Simulation summary

lithium hexafluoroplumbate (R3, #146), neutral interstitial Li (Li_i), periodic cell with 36 atoms
functional: RS-DDH
remark: doubtful
computed largest spacing between adjacent energy levels near the Fermi level: 3.719 eV

Ti4Co7Ge3Si3 (R3m, #160), substitutional Ni impurity at the Co site (NiCo) (12-fold site), 1 out of 14
functional: PBEsol
D(E) averaged from about 0.4 eV below to about 0.4 eV above EF: 0.755 states/eV per atom

SrInAlTe4 (P4/nbm, #125)
functional: PBEsol
V/N: 33.9 A^3/atom

Mg2AgInS4 (Cm, #8), (010) surface plane, thickness t = 10.1 Å
functional: HSE06
surface energy γ: 0.47 J/m²

Ba5Bi2P (P-1, #2), neutral Bi-site vacancy (VBi), vs. pure elements, 32 atoms/cell
functional: HSE06
remark: doubtful: it includes the strain energy of another functional's geometry
formation enthalpy: 3.33 eV

CoPt (P4/nmm, #129), (001) surface plane, thickness t = 14.4 Å
functional: PBEsol
net magnetization: 1.06 μB/atom

Ti4N (Cmmm)
functional: HSEsol
D(E) averaged from about 0.4 eV below to about 0.4 eV above EF: 0.393 states/eV per atom

Sc3Ir2CoSn3 (P-62m, #189), neutral Sn-site vacancy (VSn), periodic cell with 27 atoms
functional: HSE06
D(E) averaged from about 0.4 eV below to about 0.4 eV above EF: 0.322 states/eV per atom
DOS spin polarization near EF: -3.04 %
net spin magnetisation per cell: 2.701 μ_B
maximum local spin moment: 1.323 μ_B

Ca3PtGa3Sn2 (P-62m), (10-10) surface, 18.7 Å film
functional: PET-MAD-S 1.6 (machine-learned potential)
surface energy γ: 0.78 J/m²

BaCu2O2 (I41/amd), Sr substituting for Ba, 1 in 6
functional: r2SCAN+rVV10
energy of substitution: -0.11 eV

Ca2Sr6NiPd (Amm2)
functional: PBEsol
bulk modulus K: 18 GPa

inverse Heusler Fe2CoAl, (110) surface plane, thickness t = 8.0 Å
functional: optB88-vdW
D(E) averaged from about 0.2 eV below to about 0.2 eV above EF: 0.896 states/eV per atom
DOS spin polarization near EF: -45.36 %
maximum local spin moment: 2.596 μ_B

gamma2-Mn5Al8, substitutional Mo impurity at the Mn site (MoMn) (next to 7 Al and 5 Mn), 1 out of 10
functional: PBEsol
D(E) averaged from about 0.4 eV below to about 0.4 eV above EF: 0.682 states/eV per atom
DOS spin polarization near EF: -5.44 %
net spin magnetisation per cell: 1.128 μ_B
maximum local spin moment: 0.783 μ_B

LaPdGaN (P4/nmm, #129)
functional: r2SCAN
D(E) averaged from about 0.4 eV below to about 0.4 eV above EF: 0.329 states/eV per atom

ordered Na0.5Li0.5O (P-6m2, #187)
functional: PBEsol
V/N: 11.0 A^3/atom

ordered Mg0.25Cd0.75Se0.25Te0.75 (Amm2, #38), substitutional As impurity at the Se site (AsSe), 1 out of 4
functional: HSE06
remark: doubtful: it includes the strain energy of another functional's geometry
energy of substitution: 2.38 eV

In4Al3P2As5 (P1), Si substituting for As (site 2 of 5), 1 in 10
functional: r2SCAN+D3(BJ)-ATM
remark: doubtful
energy of substitution: 1.92 eV

Co4Zn (I4/m, #87)
functional: r2SCAN
ΔHf: 0.02 eV/atom

NbTi2SiC4 (P3m1, #156)
functional: r2SCAN+SOC
D(E) averaged from about 0.4 eV below to about 0.4 eV above EF: 0.321 states/eV per atom

Ca6Cu6AsP3Sb2 (P-6, #174)
functional: PBEsol
mixing energy relative to Ca3Cu3As2Sb and Ca3Cu3P2Sb in the P-62m structure: 0.431 meV atom⁻¹

Cs6OTe2 (P-3, #147), substitutional I impurity at the Te site (ITe), 1 out of 6
functional: HSE06
remark: doubtful
net spin magnetisation per cell: 1 μ_B

Zr5Si3 (Fmmm), Ga substituting for Si (9-fold site), 1 in 12
functional: MS1
D(E) averaged from about 0.4 eV below to about 0.4 eV above EF: 0.934 states/eV per atom

MgPd3P (P21/m, #11)
functional: vdW-DF-C09
remark: doubtful: it includes the strain energy of another functional's geometry
ΔHf: -0.55 eV/atom

LaAgSb2 (P4/nmm, #129), neutral Sb-site vacancy (VSb) (8-fold site), vs. pure elements, 32 atoms/cell
functional: PET-MAD-S 1.6 (machine-learned potential)
formation enthalpy: 1.36 eV